Computed values

Ca3TcO6 [R-3] by DFT (r2SCAN) -> electron effective mass in the ab plane 2.9 m_0, effective electron mass in the c direction 4.8 m_0
CsAgCdCl4 [P21/m] by r2SCAN+rVV10 -> electron effective mass me* along the b direction 0.45 m_0, effective electron mass at 17° to the [101] direction 0.47 m_0, effective electron mass at 5° to the [10−1] direction 0.50 m_0
BaMo6O10 [Pnma, no. 62] by r2SCAN+U -> electron effective mass me* along the b direction 2.4 m_0, electron effective mass along a 5.2 m_0, effective electron mass in the c direction 10 m_0
Y4OsCl4 [C2/c, no. 15] by r2SCAN+rVV10 -> electron effective mass me* at 8° from the (001) normal 1.5 m_0, me* (8° from [100]) 4.8 m_0, electron effective mass me* along the b direction 7.6 m_0